Calculated properties

[r2SCAN on r2SCAN+rVV10 geometries] silanol-terminated SiO2 (α-cristobalite, (101) face) with 4.9 single ≡Si–OH sites per nm², N atom (in C10H24N3O3W; bonded to 2 C and W) of the adsorbed product of the step O-W(NtBu)2(NMe2)* + O3 → O-W(NtBu)2(NMeCH2-OOOH)* (earlier: W(NtBu)2(NMe2)2 binds at O-H and loses NMe2 as HNMe2), coverage = 0.61/nm2 (remark: the product may have lower forms): ground-state Bader charge of N = -1.25 e, Bader charge of N with the core hole (hole charge included) = -1.18 e, increase in the adsorbate's Bader electron population with the core hole (an overestimate of the charge transfer) = 0.13